DFT results

According to DFT-HSE06, a calcium–hydrogen defect pair (Ca<sub>Hf</sub>–H<sub>i</sub>) in baddeleyite-type HfO<sub>2</sub> (charge 0, spin 1/2, about C1 symmetry, nucleus: Hf with 7 O at 2.07 to 2.16 Å, 2.07 Å from the atom with the most spin) (remark: this charge is never the stable one; the isotropic part lacks core polarization) has an isotropic ¹⁷⁷Hf hyperfine coupling a of -22.8 MHz and an axial ¹⁷⁷Hf hyperfine coupling b (A∥ = a + 2b) of 0.84 MHz.